Relaxed structures from a DFT study of these cases:
- a 2-atom Mn cluster on bare InP(110)
- a single Mn adatom on bare InP(110)
- a 3-atom Mn cluster on bare InP(110)
- a 4-atom Mn cluster on bare InP(110)
- a 5-atom Mn cluster on bare InP(110)
- a 6-atom Mn cluster on bare InP(110)

They can include metastable forms and reference structures, such as a clean host or a free molecule. Learned potentials proposed many of the starting structures, and made any amorphous part.

A slab (In30Mn5P30, net moment 3 μB), relaxed in PBEsol with the first 24 atoms held:
65
Lattice="12.4857 0 0 0 11.7716 0 0 0 27.3" pbc="T T F"
P 2.081 1.657 2.001
P 6.243 1.657 2.001
P 10.405 1.657 2.001
P 2.081 7.543 2.001
P 6.243 7.543 2.001
P 10.405 7.543 2.001
In 0 0.414 2.651
In 4.162 0.414 2.651
In 8.324 0.414 2.651
In 0 6.3 2.651
In 4.162 6.3 2.651
In 8.324 6.3 2.651
In 2.081 2.927 4.232
In 6.243 2.927 4.232
In 10.405 2.927 4.232
In 2.081 8.813 4.232
In 6.243 8.813 4.232
In 10.405 8.813 4.232
P 0 4.406 4.312
P 4.162 4.406 4.312
P 8.324 4.406 4.312
P 0 10.292 4.312
P 4.162 10.292 4.312
P 8.324 10.292 4.312
P 10.405 1.123 6.045
In 0.076 6.034 6.338
In 8.248 6.033 6.338
P 2.098 1.449 6.361
P 6.226 1.449 6.361
In 4.162 5.922 6.41
P 10.405 7.404 6.366
P 2.138 7.502 6.451
P 6.186 7.502 6.451
In 0.11 11.623 6.507
In 8.214 11.623 6.507
In 4.162 11.686 6.458
In 10.403 3.053 7.488
P 8.342 4.496 8.377
P 12.466 4.496 8.376
In 2.118 2.865 8.466
In 6.207 2.865 8.465
P 4.162 4.426 8.493
In 10.405 8.688 8.6
In 2.034 8.835 8.717
In 6.29 8.834 8.717
P 8.385 10.302 8.67
P 12.425 10.302 8.671
P 4.162 10.367 8.656
Mn 10.405 4.741 9.48
In 4.161 0.79 10.032
P 10.406 2.323 9.969
In 4.162 6.3 10.221
Mn 0.045 3.158 10.342
Mn 8.281 3.157 10.346
P 10.405 6.902 10.457
In 8.523 0.117 10.757
In 12.286 0.117 10.757
P 1.885 1.728 10.826
P 6.438 1.728 10.824
P 2.098 7.518 10.908
P 6.227 7.518 10.908
In 0.248 5.786 10.988
In 8.077 5.785 10.989
Mn 10.406 4.143 11.69
Mn 10.403 1.571 12.072

A slab (In30Mn5P30, net moment 5 μB), relaxed in rev-vdW-DF2 with the first 24 atoms held:
65
Lattice="12.4857 0 0 0 11.7716 0 0 0 27.3" pbc="T T F"
P 2.081 1.657 2.001
P 6.243 1.657 2.001
P 10.405 1.657 2.001
P 2.081 7.543 2.001
P 6.243 7.543 2.001
P 10.405 7.543 2.001
In 0 0.414 2.651
In 4.162 0.414 2.651
In 8.324 0.414 2.651
In 0 6.3 2.651
In 4.162 6.3 2.651
In 8.324 6.3 2.651
In 2.081 2.927 4.232
In 6.243 2.927 4.232
In 10.405 2.927 4.232
In 2.081 8.813 4.232
In 6.243 8.813 4.232
In 10.405 8.813 4.232
P 0 4.406 4.312
P 4.162 4.406 4.312
P 8.324 4.406 4.312
P 0 10.292 4.312
P 4.162 10.292 4.312
P 8.324 10.292 4.312
P 10.405 1.21 6.154
P 2.083 1.465 6.395
P 6.241 1.465 6.395
In 4.162 5.905 6.447
In 0.049 6.004 6.363
In 8.274 6.004 6.362
P 10.405 7.427 6.417
P 2.127 7.485 6.475
P 6.196 7.486 6.476
In 0.082 11.619 6.541
In 8.242 11.619 6.541
In 4.162 11.697 6.492
In 10.406 2.942 7.875
In 2.068 2.916 8.501
In 6.256 2.916 8.501
P 8.4 4.514 8.455
P 12.411 4.514 8.455
P 4.162 4.448 8.572
In 10.404 8.679 8.7
P 8.381 10.308 8.736
P 12.428 10.307 8.735
P 4.162 10.355 8.705
In 2.01 8.801 8.761
In 6.314 8.801 8.761
Mn 10.405 5.11 9.668
In 4.162 0.737 10.175
P 10.403 1.958 10.306
In 4.162 6.312 10.367
Mn 8.404 3.182 10.514
Mn 12.403 3.181 10.517
P 10.405 7.12 10.793
P 1.889 1.79 10.865
P 6.435 1.79 10.866
P 2.095 7.58 11.035
P 6.229 7.58 11.035
In 12.48 11.642 11.048
In 8.331 11.642 11.05
In 0.268 5.794 11.194
In 8.056 5.795 11.194
Mn 10.403 3.916 11.884
Mn 10.407 1.082 12.425

A slab (In30Mn6P30), relaxed in r2SCAN+rVV10 with the first 24 atoms held:
66
Lattice="12.4857 0 0 0 11.7716 0 0 0 27.3" pbc="T T F"
P 2.081 1.657 2.001
P 6.243 1.657 2.001
P 10.405 1.657 2.001
P 2.081 7.543 2.001
P 6.243 7.543 2.001
P 10.405 7.543 2.001
In 0 0.414 2.651
In 4.162 0.414 2.651
In 8.324 0.414 2.651
In 0 6.3 2.651
In 4.162 6.3 2.651
In 8.324 6.3 2.651
In 2.081 2.927 4.232
In 6.243 2.927 4.232
In 10.405 2.927 4.232
In 2.081 8.813 4.232
In 6.243 8.813 4.232
In 10.405 8.813 4.232
P 0 4.406 4.312
P 4.162 4.406 4.312
P 8.324 4.406 4.312
P 0 10.292 4.312
P 4.162 10.292 4.312
P 8.324 10.292 4.312
In 12.43 0.09 6.349
P 2.096 7.282 6.274
In 4.227 0.032 6.401
In 8.306 0.001 6.42
P 2.102 1.466 6.365
P 10.354 1.544 6.409
P 6.27 1.554 6.421
In 4.215 5.845 6.44
In 12.459 5.861 6.429
P 10.38 7.346 6.366
P 6.275 7.355 6.361
In 8.321 5.805 6.452
In 2.123 8.991 8.09
In 6.218 8.824 8.43
In 10.365 8.9 8.361
P 0.011 10.412 8.441
In 2.123 2.86 8.496
P 0.025 4.348 8.453
P 4.161 4.435 8.543
P 4.188 10.398 8.532
P 8.334 4.365 8.582
P 8.29 10.34 8.551
In 10.477 2.824 8.663
In 6.176 2.857 8.674
In 8.304 6.325 10.181
In 8.371 0.473 10.31
P 2.031 7.777 10.372
Mn 12.35 9.037 10.387
In 0.031 5.524 10.711
In 4.181 5.826 10.736
P 10.575 7.412 10.712
P 6.152 7.548 10.72
P 2.168 1.671 10.757
Mn 4.146 9.04 10.845
P 6.227 1.615 10.888
P 10.542 1.575 10.876
In 0.154 0.007 11.001
In 4.178 0.013 10.979
Mn 2.195 3.889 11.632
Mn 1.678 9.43 12.2
Mn 2.083 6.586 12.5
Mn 12.107 7.58 12.67

A slab (In30Mn6P30, net moment 10 μB), relaxed in r2SCAN+rVV10 with the first 24 atoms held:
66
Lattice="12.4857 0 0 0 11.7716 0 0 0 27.3" pbc="T T F"
P 2.081 1.657 2.001
P 6.243 1.657 2.001
P 10.405 1.657 2.001
P 2.081 7.543 2.001
P 6.243 7.543 2.001
P 10.405 7.543 2.001
In 0 0.414 2.651
In 4.162 0.414 2.651
In 8.324 0.414 2.651
In 0 6.3 2.651
In 4.162 6.3 2.651
In 8.324 6.3 2.651
In 2.081 2.927 4.232
In 6.243 2.927 4.232
In 10.405 2.927 4.232
In 2.081 8.813 4.232
In 6.243 8.813 4.232
In 10.405 8.813 4.232
P 0 4.406 4.312
P 4.162 4.406 4.312
P 8.324 4.406 4.312
P 0 10.292 4.312
P 4.162 10.292 4.312
P 8.324 10.292 4.312
P 2.08 1.422 6.319
P 6.275 7.352 6.341
P 10.384 7.355 6.338
In 4.212 0.014 6.399
In 12.426 0.018 6.403
P 6.281 1.508 6.4
P 10.374 1.532 6.428
In 8.334 5.828 6.432
In 4.171 5.906 6.398
In 12.47 5.882 6.416
P 2.073 7.38 6.377
In 8.337 11.739 6.439
In 2.078 3.01 8.282
In 10.418 8.746 8.449
In 2.05 8.887 8.427
In 6.174 2.983 8.504
P 0.035 4.495 8.498
P 4.135 4.482 8.454
In 6.224 8.729 8.461
P 4.195 10.326 8.514
P 12.432 10.368 8.543
In 10.518 2.932 8.61
P 8.348 4.412 8.568
P 8.315 10.249 8.568
In 8.431 0.426 10.217
In 8.338 6.361 10.197
P 2.061 1.675 10.448
P 6.233 1.605 10.676
P 6.045 7.322 10.704
P 10.62 7.335 10.69
In 4.196 0.004 10.795
Mn 4.266 8.933 10.795
Mn 12.294 9.053 10.801
In 12.452 0.138 10.862
P 10.444 1.715 10.874
In 4.082 5.45 10.905
In 0.226 5.557 10.931
P 2.023 7.95 10.889
Mn 2.054 10.226 11.86
Mn 4.528 2.67 12.068
Mn 2.066 3.664 12.051
Mn 2.456 1.021 12.78

A slab (In30Mn6P30), relaxed in r2SCAN+rVV10 with the first 24 atoms held:
66
Lattice="12.4857 0 0 0 11.7716 0 0 0 27.3" pbc="T T F"
P 2.081 1.657 2.001
P 6.243 1.657 2.001
P 10.405 1.657 2.001
P 2.081 7.543 2.001
P 6.243 7.543 2.001
P 10.405 7.543 2.001
In 0 0.414 2.651
In 4.162 0.414 2.651
In 8.324 0.414 2.651
In 0 6.3 2.651
In 4.162 6.3 2.651
In 8.324 6.3 2.651
In 2.081 2.927 4.232
In 6.243 2.927 4.232
In 10.405 2.927 4.232
In 2.081 8.813 4.232
In 6.243 8.813 4.232
In 10.405 8.813 4.232
P 0 4.406 4.312
P 4.162 4.406 4.312
P 8.324 4.406 4.312
P 0 10.292 4.312
P 4.162 10.292 4.312
P 8.324 10.292 4.312
P 6.237 1.429 6.343
P 6.245 7.339 6.332
In 4.1 0.03 6.395
In 8.367 0.013 6.409
P 2.035 1.534 6.416
P 10.437 1.515 6.406
In 0 5.869 6.416
In 4.153 5.867 6.416
In 8.348 5.876 6.412
P 2.078 7.361 6.353
P 10.418 7.372 6.355
In 12.484 11.739 6.436
In 6.249 8.911 8.3
In 6.247 2.845 8.436
P 8.294 4.386 8.445
In 2.102 3.004 8.547
P 4.216 4.416 8.473
In 2.115 8.763 8.469
In 10.347 8.791 8.466
P 4.133 10.359 8.512
P 8.337 10.366 8.532
In 10.393 2.954 8.55
P 12.475 4.526 8.576
P 0.003 10.264 8.562
In 0.038 0.483 10.167
In 12.465 6.474 10.268
In 3.929 0.253 10.691
P 6.345 1.554 10.706
In 4.212 5.674 10.75
In 8.27 5.658 10.683
P 10.152 7.502 10.723
P 6.203 7.804 10.692
P 2.033 1.836 10.811
P 10.532 1.831 10.824
P 2.299 7.496 10.755
In 8.786 0.055 10.855
Mn 4.141 9.259 10.898
Mn 8.23 9.178 10.954
Mn 6.188 3.74 11.672
Mn 6.233 11.123 11.788
Mn 6.351 6.21 12.673
Mn 5.89 8.812 12.91

A slab (In30Mn6P30, net moment 8 μB), relaxed in r2SCAN+rVV10 with the first 24 atoms held:
66
Lattice="12.4857 0 0 0 11.7716 0 0 0 27.3" pbc="T T F"
P 2.081 1.657 2.001
P 6.243 1.657 2.001
P 10.405 1.657 2.001
P 2.081 7.543 2.001
P 6.243 7.543 2.001
P 10.405 7.543 2.001
In 0 0.414 2.651
In 4.162 0.414 2.651
In 8.324 0.414 2.651
In 0 6.3 2.651
In 4.162 6.3 2.651
In 8.324 6.3 2.651
In 2.081 2.927 4.232
In 6.243 2.927 4.232
In 10.405 2.927 4.232
In 2.081 8.813 4.232
In 6.243 8.813 4.232
In 10.405 8.813 4.232
P 0 4.406 4.312
P 4.162 4.406 4.312
P 8.324 4.406 4.312
P 0 10.292 4.312
P 4.162 10.292 4.312
P 8.324 10.292 4.312
P 6.257 1.221 6.122
In 4.126 6.025 6.321
P 2.062 1.471 6.378
P 10.411 1.47 6.364
In 12.472 5.916 6.411
In 8.374 5.951 6.376
P 6.265 7.409 6.402
P 2.037 7.463 6.441
P 10.428 7.461 6.442
In 12.475 11.717 6.446
In 8.409 11.648 6.481
In 4.092 11.678 6.477
In 6.312 2.82 7.955
P 4.254 4.391 8.267
In 2.049 2.997 8.414
P 8.277 4.424 8.423
In 10.402 2.902 8.468
P 12.453 4.479 8.534
In 6.263 8.74 8.627
P 4.205 10.281 8.59
P 8.281 10.327 8.637
P 12.468 10.328 8.605
In 2.119 8.822 8.67
In 10.315 8.802 8.685
Mn 6.222 5.356 9.5
In 0.017 0.571 10.184
P 6.175 1.944 10.339
In 12.43 6.362 10.287
Mn 4.215 3.38 10.457
P 2.289 1.683 10.667
P 10.287 1.665 10.726
Mn 8.308 3.166 10.816
P 6.189 7.363 10.773
P 10.363 7.592 10.934
P 1.986 7.655 10.931
In 4.392 11.481 10.867
In 8.29 11.616 10.93
In 3.873 5.986 10.997
In 8.461 5.905 11.159
Mn 6.171 3.697 12.196
Mn 3.856 1.936 12.53
Mn 6.365 0.99 12.585

A slab (In30Mn6P30, net moment 2 μB), relaxed in r2SCAN+rVV10 with the first 24 atoms held:
66
Lattice="12.4857 0 0 0 11.7716 0 0 0 27.3" pbc="T T F"
P 2.081 1.657 2.001
P 6.243 1.657 2.001
P 10.405 1.657 2.001
P 2.081 7.543 2.001
P 6.243 7.543 2.001
P 10.405 7.543 2.001
In 0 0.414 2.651
In 4.162 0.414 2.651
In 8.324 0.414 2.651
In 0 6.3 2.651
In 4.162 6.3 2.651
In 8.324 6.3 2.651
In 2.081 2.927 4.232
In 6.243 2.927 4.232
In 10.405 2.927 4.232
In 2.081 8.813 4.232
In 6.243 8.813 4.232
In 10.405 8.813 4.232
P 0 4.406 4.312
P 4.162 4.406 4.312
P 8.324 4.406 4.312
P 0 10.292 4.312
P 4.162 10.292 4.312
P 8.324 10.292 4.312
P 2.1 1.408 6.26
In 4.248 0.005 6.404
In 8.289 0.006 6.405
In 12.434 0.025 6.388
P 10.375 1.543 6.387
P 6.263 1.569 6.446
In 4.254 5.883 6.399
In 12.394 5.874 6.365
P 2.088 7.348 6.393
P 6.263 7.449 6.414
P 10.359 7.369 6.405
In 8.281 5.846 6.46
In 2.199 2.759 8.38
P 12.461 10.32 8.427
In 10.421 3.053 8.482
P 0.15 4.425 8.529
In 10.448 8.788 8.549
In 2.128 9.021 8.457
In 6.243 8.962 8.529
P 8.416 10.338 8.516
P 8.189 4.436 8.614
Mn 1.897 6.177 8.561
P 4.175 10.462 8.581
P 3.842 4.796 8.717
In 6.212 2.216 9.059
Mn 5.907 5.172 9.866
In 8.505 0.738 9.955
In 0.46 0.259 10.289
In 3.331 0.587 10.253
In 8.533 6.362 10.286
Mn 4.12 3.099 10.44
P 1.957 7.542 10.609
P 6.258 7.466 10.555
P 10.83 1.7 10.688
Mn 2.329 5.195 10.905
P 10.371 7.848 10.924
Mn 0.118 3.382 11.008
In 12.16 6.103 11.073
P 5.996 3.691 11.705
P 2.276 3.106 12.001
In 4.276 6.873 12.078
Mn 4.111 4.169 12.929

A slab (In30Mn6P30, net moment 8 μB), relaxed in PBEsol with the first 24 atoms held:
66
Lattice="12.4857 0 0 0 11.7716 0 0 0 27.3" pbc="T T F"
P 2.081 1.657 2.001
P 6.243 1.657 2.001
P 10.405 1.657 2.001
P 2.081 7.543 2.001
P 6.243 7.543 2.001
P 10.405 7.543 2.001
In 0 0.414 2.651
In 4.162 0.414 2.651
In 8.324 0.414 2.651
In 0 6.3 2.651
In 4.162 6.3 2.651
In 8.324 6.3 2.651
In 2.081 2.927 4.232
In 6.243 2.927 4.232
In 10.405 2.927 4.232
In 2.081 8.813 4.232
In 6.243 8.813 4.232
In 10.405 8.813 4.232
P 0 4.406 4.312
P 4.162 4.406 4.312
P 8.324 4.406 4.312
P 0 10.292 4.312
P 4.162 10.292 4.312
P 8.324 10.292 4.312
P 2.082 7.257 6.235
P 2.056 1.411 6.321
In 4.199 0.026 6.383
In 12.389 0.035 6.355
In 8.344 0.058 6.395
P 6.247 1.55 6.398
In 12.449 5.841 6.449
In 4.206 5.864 6.409
P 6.292 7.331 6.354
P 10.392 7.367 6.358
P 10.394 1.611 6.46
In 8.362 5.811 6.45
In 2.106 8.825 8.155
In 6.264 8.824 8.4
In 10.371 8.85 8.431
P 0.043 10.337 8.427
In 1.861 2.655 8.493
In 6.271 3.004 8.51
P 3.935 4.438 8.52
P 4.161 10.319 8.454
P 8.294 10.391 8.508
P 8.38 4.488 8.648
P 0.126 4.576 8.637
In 10.551 2.983 8.701
In 8.386 6.779 9.94
In 8.293 0.647 10.058
Mn 2.151 5.1 10.056
Mn 0.048 8.853 10.283
Mn 4.221 3.075 10.435
Mn 4.114 8.848 10.383
P 2.088 7.538 10.476
P 6.1 1.703 10.826
Mn 2.056 0.861 10.85
P 10.404 1.653 10.894
P 6.172 7.826 10.861
P 10.592 7.796 10.861
In 4.491 11.494 10.935
In 12.082 11.522 10.89
In 4.64 5.773 11.017
P 2.014 3.066 11.141
Mn 2.032 10.051 11.08
In 12.252 5.751 11.319

A slab (In30Mn6P30, net moment 10 μB), relaxed in rev-vdW-DF2 with the first 24 atoms held:
66
Lattice="12.4857 0 0 0 11.7716 0 0 0 27.3" pbc="T T F"
P 2.081 1.657 2.001
P 6.243 1.657 2.001
P 10.405 1.657 2.001
P 2.081 7.543 2.001
P 6.243 7.543 2.001
P 10.405 7.543 2.001
In 0 0.414 2.651
In 4.162 0.414 2.651
In 8.324 0.414 2.651
In 0 6.3 2.651
In 4.162 6.3 2.651
In 8.324 6.3 2.651
In 2.081 2.927 4.232
In 6.243 2.927 4.232
In 10.405 2.927 4.232
In 2.081 8.813 4.232
In 6.243 8.813 4.232
In 10.405 8.813 4.232
P 0 4.406 4.312
P 4.162 4.406 4.312
P 8.324 4.406 4.312
P 0 10.292 4.312
P 4.162 10.292 4.312
P 8.324 10.292 4.312
P 2.064 1.381 6.284
P 2.091 7.224 6.281
P 6.285 1.49 6.388
In 4.255 5.851 6.431
P 6.267 7.417 6.433
P 10.398 7.415 6.414
P 10.374 1.559 6.468
In 12.414 5.83 6.474
In 8.345 5.852 6.492
In 8.351 11.724 6.47
In 4.219 11.758 6.479
In 12.391 11.76 6.45
In 1.958 2.968 8.203
In 2.09 8.673 8.296
In 6.429 3.034 8.428
In 10.406 3.038 8.639
P 4.152 4.398 8.562
P 0.078 10.341 8.586
P 8.265 10.271 8.629
P 0.033 4.555 8.676
P 8.372 4.641 8.709
In 6.152 8.711 8.658
In 10.372 8.691 8.651
P 4.002 10.452 8.701
Mn 2.006 10.829 10.131
In 8.307 0.509 10.233
Mn 4.136 2.719 10.287
P 1.976 1.513 10.507
P 6.251 1.892 10.81
Mn 12.31 9.195 10.814
Mn 4.216 9.259 10.818
P 2.026 8.421 10.924
P 10.238 1.933 10.972
Mn 1.906 3.897 11.047
In 3.833 5.899 10.962
P 5.843 7.574 10.953
P 10.567 7.649 10.994
In 0.051 5.934 11.149
In 11.984 0.092 11.153
In 8.222 5.733 11.417
In 4.498 0.092 11.739
Mn 2.8 2.228 12.621

A slab (In30Mn6P30), relaxed in rev-vdW-DF2 with the first 24 atoms held:
66
Lattice="12.4857 0 0 0 11.7716 0 0 0 27.3" pbc="T T F"
P 2.081 1.657 2.001
P 6.243 1.657 2.001
P 10.405 1.657 2.001
P 2.081 7.543 2.001
P 6.243 7.543 2.001
P 10.405 7.543 2.001
In 0 0.414 2.651
In 4.162 0.414 2.651
In 8.324 0.414 2.651
In 0 6.3 2.651
In 4.162 6.3 2.651
In 8.324 6.3 2.651
In 2.081 2.927 4.232
In 6.243 2.927 4.232
In 10.405 2.927 4.232
In 2.081 8.813 4.232
In 6.243 8.813 4.232
In 10.405 8.813 4.232
P 0 4.406 4.312
P 4.162 4.406 4.312
P 8.324 4.406 4.312
P 0 10.292 4.312
P 4.162 10.292 4.312
P 8.324 10.292 4.312
P 6.249 7.275 6.3
In 4.091 0.062 6.398
In 8.369 0.057 6.407
P 2.023 1.55 6.446
P 6.234 1.472 6.386
P 10.453 1.53 6.441
In 8.39 5.853 6.45
P 2.053 7.365 6.391
P 10.44 7.378 6.395
In 0.001 5.792 6.513
In 4.109 5.845 6.461
In 0.002 11.722 6.47
In 6.259 9.011 8.101
In 6.227 2.864 8.52
P 8.329 4.369 8.513
P 4.144 10.384 8.522
In 2.022 2.998 8.617
In 10.492 2.969 8.61
P 4.17 4.418 8.563
In 2.1 8.696 8.576
In 10.388 8.717 8.578
P 0.008 10.261 8.62
P 8.352 10.427 8.585
P 0.001 4.598 8.749
In 0.033 0.441 10.288
P 6.211 7.737 10.475
Mn 8.085 9.149 10.611
In 8.387 5.721 10.715
Mn 4.315 9.224 10.655
In 4.137 5.739 10.834
P 6.259 1.659 10.867
P 9.996 7.728 10.924
In 3.756 0.106 10.965
P 2 1.856 10.955
P 10.564 1.869 10.967
P 2.501 7.766 10.951
In 8.803 0.117 11.086
Mn 6.305 11.098 11.06
In 0.01 6.102 11.268
Mn 6.248 3.912 11.5
Mn 6.368 6.479 12.462
Mn 5.814 9.096 12.482
